Within LAK on r²SCAN geometries, an O atom (bonded to 1 In and 2 Ga; 2.87 Å from the defect) at an O vacancy holding two H (charge 0; as two H on metals; the missing O was bonded to 1 In and 2 Ga; nearest metals Ga at 1.9 Å, Ga at 2.0 Å, In at 2.5 Å, In at 3.1 Å and In at 3.3 Å) in amorphous ternary oxide containing indium and gallium in a mole ratio of 2 to 1 (remark: such values missed their lab check; a learned potential made the glass) is found to have a ¹⁷O QCC (C_Q) of 5.19 MHz.

Within r²SCAN on r²SCAN+rVV10 geometries, an In atom (bonded to 3 Cl) of intact adsorbed InCl3 on clean TiN(100) slab (coverage 0.86 per nm²) (remark: partly dissociated, with a bond stretched by over 18%) is found to have a ground-state QTAIM charge of In of 0.72 e.

Within r²SCAN+rVV10, an uncharged 180° DW in SnS-type PbSnS$_{2}$ monolayer (top sublayer Sn/S, bottom sublayer Pb/S) (started on a row with a lower metal, two walls per 6 cells) (remark: not checked against measurements; the wall may be at a saddle, and functionals differ widely) is found to have a wall line energy γ$_{DW}$ (negative values indicate a preference for stripes) of 19.47 meV/Å and a peak polar displacement between the walls normalised to that of the uniformly polarised layer of 0.92.

Within r²SCAN ΔSCF on r²SCAN+rVV10 geometries, a C atom (bonded to 3 H and N; one of 4 alike) of intact adsorbed SiMe2(NMe2)2 on F-covered α-cristobalite SiO$_{2}$(101) (F coverage = 4.9 nm⁻²) (coverage 0.61 per nm²) (remark: its lab check passed, but had no case like this) is found to have a BE(C 1s) relative to E$_{vac}$ of the surface prior to adsorption (single-line experimental calibration) of 291.89 eV.